RaAg₂Tl in Pmma, orthorhombic; anisotropic Eliashberg theory in PBEsol; anisotropic Eliashberg T_c 0.5 K
ZrCl₃ in C2/m, monoclinic; r2SCAN+D4; mean atomic volume 26.1 Å³/atom
Sr3As11P3 in P1; r2SCAN+rVV10; mean atomic volume 26.4 Å³/atom
ThSnS in I4/mmm; r2SCAN; E_f -1.50 eV/atom
PdZnAs in F-43m, cubic; r2SCAN, from the optical spectrum; ω_p,intra 6.44 eV
KTlBi₂S₄ in P2/m, monoclinic; G0W0 from r2SCAN (with r2SCAN's spin-orbit coupling added); computed minimum direct band gap (G0W0+SOC) 0.79 eV; computed minimum direct gap minus fundamental gap from G0W0 with spin-orbit coupling 0.00 eV
TlSb in Fm-3m, wavelength: 633, thickness: 10; PBEsol, for the best-conducting or the mean polarisation; lowest plasmon energy for the most conductive or the average polarisation 12.55 eV
Sc₂Pt in Pnma, orthorhombic; r2SCAN, for the best-conducting or the mean polarisation (remark: above a zero of ε1 at 1.12 eV that is too damped to count); lowest plasmon energy for the most conductive or the average polarisation 13.26 eV
CsCl-type MgPd; r2SCAN; ρ_calc 6.91 g/cm³; cohesion energy 3.62 eV/atom; DOS(E_F) 0.40 per eV per atom
Te2IBr in C2/m; HSE06+D3; E_f -0.14 eV/atom
CaPdSn₂ in Cmcm, orthorhombic; r2SCAN, for the best-conducting or the mean polarisation; lowest plasmon energy for the most conductive or the average polarisation 13.20 eV
Zr₃Ga in P6₃/mmc, hexagonal; r2SCAN; rms Fermi velocity 2.75 10⁵ m/s
Sr₂MgUO₆ in P2₁/c, monoclinic; r2SCAN; ρ_calc 6.42 g/cm³; ΔE vs. competing phases 9 meV atom⁻¹; cohesion energy 6.09 eV/atom
Sr₂SnSe₄ in Ama2, orthorhombic, temperature: 300; Boltzmann equation in PET-OMAD, on a structure that the potential relaxed and DFT didn't; average phonon thermal conductivity at 300 K from Boltzmann transport with an ML potential 0.40 W/(m K); κ_ph at 300 K along the most thermally conductive direction, from the BTE using a machine learning potential (MLP) 0.41 W/(m K); κ_L along the lowest-κ direction at 300 K (MLIP, BTE) 0.39 W/(m K); max-to-min anisotropy ratio of the phonon thermal conductivity at 300 K from BTE calculations with a machine-learned force field 1.06; isotropic average of κ_l at 300 K in the absence of isotopic disorder (MLFF-based Boltzmann transport calculation) 0.40 W/(m K); mean relative phonon linewidth at 300 K (BTE, machine-learning potential) 5.6 %
NaAl5Ge in I4/mmm; r2SCAN+rVV10; largest principal value of the plasma frequency tensor 7.38 eV; difference between the maximum and minimum plasma frequencies 6.10 eV
CaAl2ThO6 in P21/m; r2SCAN; ρ_calc 6.67 g/cm³; cohesion energy 6.78 eV/atom
V₇Pt in I4/mmm, tetragonal; r2SCAN; minimum plasma frequency over all directions 3.94 eV; largest principal value of the plasma frequency tensor 4.93 eV; rms Fermi velocity 4.12 10⁵ m/s; electron mean free path–resistivity product λρ_0 10.3 10⁻¹⁶ Ω m²; best-axis ρλ product 9.0 10⁻¹⁶ Ω m²; ρλ along the worst axis 14.3 10⁻¹⁶ Ω m²
Bi(CO3)F in P-6m2; a learned potential; relative energy of the lowest competing CSP structure (this crystal = 0, both MLIP-relaxed) -52 meV atom⁻¹
CuTeSe in Pmn2₁, orthorhombic; r2SCAN+rVV10; E_f -0.09 eV/atom
Mg₂Zn in I4/mmm, tetragonal; a learned potential, on a structure that the potential relaxed and DFT didn't; equilibrium volume V_0 from ML force field relaxation only (no DFT relaxation) 19.37 Å³/atom; ΔE_f with both energy and relaxation from an ML potential instead of DFT -0.033 eV/atom; ML-potential decomposition energy (negative if stable, structure relaxed by the potential and not by DFT) 31 meV atom⁻¹
BiScO₃ in Pnma, orthorhombic; HSE06; computed minimum vertical gap between the valence and conduction bands 4.05 eV
Lu₂GeC in P6₃/mmc, hexagonal; r2SCAN+rVV10; computed bandgap 0.00 eV
YTaC₂ in R-3m, rhombohedral; r2SCAN; lowest principal value of ρ_e-ph at 300 K from the r2SCAN functional 30.63 uOhm cm; resistivity ratio of the least conductive to the most conductive direction at the r2SCAN level 1.34; ρ_ph(77 K) from Ziman's formula with r2SCAN 5.21 uOhm cm; phonon-limited temperature coefficient of resistivity α (300 K) 0.42 % per K; Drude relaxation time at 300 K (r2SCAN) 11.8 fs; r2SCAN plasma frequency 3.36 eV
YZrSi in P4/nmm, tetragonal; r2SCAN; computed bandgap 0.00 eV